Simulation summary

Within PBEsol, N diffusion along the coincident-site Rh(111)/Al₂O₃(0001) heterointerface (Al-terminated α-Al₂O₃) (3:1 coincidence cell, rotation angle 30°, Al₂O₃ strained by -2.2% and -2.2%) (remark: the same calculation in r2SCAN missed its lab check; an idealized interface; some host atoms leave their sites in the lowest form; the cell's two interfaces act on each other across the thin layer) is found to have an energy of the interstitial N above the most stable state of N there of 0.00 eV.